Simulation summary

| Compound | System | Theory | Remark | ¹⁷O quadrupole coupling constant (C_Q) [MHz] |
|---|---|---|---|---|
| InGaZnO4 in a low-density amorphous state at 5.53 g/cm³ | O atom (bonded to 3 In and 1 Ga; 3.03 Å from the defect) at an O vacancy (charge 0; the missing O was bonded to 4 In; nearest metals In at 2.0 Å, In at 2.1 Å, In at 2.5 Å, In at 2.5 Å and Ga at 3.5 Å) | HSE06 on r²SCAN geometries | such values missed their lab check; a learned potential made the glass | -2.72 |